{"formula": "interstitial O in amorphous Ga-Zn oxide (Ga:Zn = 1:5)", "case": "at a site where it rests at charge 0 as a peroxide ion, with O bonded to Zn at 2.02 Å, Zn at 2.03 Å, Zn at 2.10 Å, and O bonded to Zn at 1.96 Å, Zn at 2.16 Å", "xc": "r2SCAN", "remark": "a learned potential made the glass; not checked against measurements, and a related check on crystals missed; a single hole may be bound too weakly; one site in one model; a lower form exists; includes a lasting rearrangement of the glass", "effective correlation energy U [eV]": 0.18}
{"formula": "amorphous oxide of In and Ga in the atomic ratio 3:1", "case": "O atom (neighbours In at 2.06 Å (which has 5 O), In at 2.14 Å (5 O), In at 2.36 Å (6 O), In at 2.42 Å (6 O); 3.62 Å from the defect) at an O vacancy (charge +2; the missing O was bonded to 4 In; nearest metals In at 2.1 Å, In at 2.2 Å, In at 2.4 Å, In at 2.6 Å and In at 3.5 Å), 1 eV broadening, energies calibrated against the measured ZnO peak", "xc": "r2SCAN with half a core hole", "remark": "such values missed their lab check; a learned potential made the glass; the structure isn't a minimum in HSE06", "E_onset (O K-edge, σ = 0.25 Mb) [eV]": 531.35, "E_centroid (O K-edge XAS, 528–548 eV) [eV]": 538.18, "O K-edge NEXAFS peak position (1st of 4) [eV]": 533.2, "hν at the 2nd of 4 O K-edge absorption maxima [eV]": 535.7, "O K-edge absorption peak energy (3rd of 4 peaks) [eV]": 538.7, "4th peak energy in O K-XANES (of 4 peaks) [eV]": 545.2}
{"formula": "cadmium telluride", "case": "vacant Cd site complexed with a substitutional Cl impurity at the Te site (VCd–ClTe), charge -1, C3v symmetry, atom: the defect's Cl, with 3 Cd as neighbours", "xc": "PBEsol at r2SCAN's lattice", "Einstein wavenumber ν̃_E in the stiffest direction with the remaining atoms held fixed (supercell of 64 sites, one k-point) [cm^-1]": 125}
{"formula": "amorphous oxide of In and Ga in the atomic ratio 2:1", "case": "O atom (bonded to 2 In and 2 Ga; 3.46 Å from the defect) at an O vacancy (charge +2; the missing O was bonded to 4 In; nearest metals In at 2.3 Å, In at 2.3 Å, In at 2.5 Å, In at 2.7 Å and Ga at 3.8 Å)", "xc": "r2SCAN", "remark": "such values missed their lab check; a learned potential made the glass", "C_Q (e²qQ/h) of ¹⁷O [MHz]": 3.51, "quadrupolar asymmetry parameter η_Q": 0.63}
{"formula": "palladium silicide", "sg": "No. 189", "case": "Fe diffusing by the vacancy mechanism, Pd-site species + V_Pd pair, chemical-potential range cut off by elemental precipitation or spontaneous vacancies, stability against other compounds not imposed", "xc": "optB86b-vdW on r2SCAN geometries", "remark": "the same calculation in r2SCAN missed its lab check; a lower path may be missing; diffusion in real samples may be far faster", "activation energy for diffusion including vacancy formation in the palladium-rich limit [eV]": 2.57, "activation energy for diffusion including vacancy formation in the silicon-rich limit [eV]": 1.56}
{"formula": "non-crystalline SiC hydrogenated to 42 at.% H (cell formula Si40C44H60)", "case": "reaction Si-H + CH3OH → Si-OCH3 + H2 of one molecule with one Si-H bond, at one 1.5 Å bond picked for a low transition state and for a low product, with the attacked Si bonded to 1 H and 3 C, and the leaving H to 1 Si", "xc": "r2SCAN+rVV10", "remark": "the glass is a bond-switching model", "ZPE correction to the energy of the unreacted molecule next to the bond (relative to the free gas and bare glass) [eV]": 0.07, "ZPE correction to the TS energy (relative to the gas-phase molecule and the empty glass) [eV]": -0.07, "ZPE-corrected minus uncorrected reaction energy (relative to the free gas and the empty glass, by-product released to the gas phase) [eV]": -0.18}
{"formula": "the reaction HF* → F* + H* on Si-terminated HfSi(210) (axes b < c < a)", "xc": "RPBE//rev-vdW-DF2", "activation energy (E_a) relative to the adsorbed reactant state [eV]": 0.06, "transition-state energy referenced to the vapor-phase reactant [eV]": -0.30}
{"formula": "a shorted capacitor of polar (Pca21) HfO2 (111) between Ru(0001) electrodes", "case": "6 cation planes thick, hcp Ru strained to fit the film, abrupt single-domain model, polarization counted from cubic fluorite, with 1/2 O removed and 1/2 F added for each outermost cation at its top interface, at the top electrode", "xc": "r2SCAN+rVV10", "remark": "this method missed its lab check; includes any change in the interface's bonding", "change in electron barrier height on polarisation reversal (pointing away from the electrode minus towards it) [eV]": -0.34, "λ_eff [Å]": -0.042}